DFT results

When monoclinic CaTeF$_{6}$ (C2/m) is calculated with HSE06+BSE, the median optical transition energy E$_{med}$ is 8.364 eV. When tetragonal U$_{2}$RhTl$_{8}$ (P4/mmm) is calculated with OFR2 (remark: doubtful: it includes the strain energy of another functional's geometry), the enthalpy of formation is 0.30 eV/atom.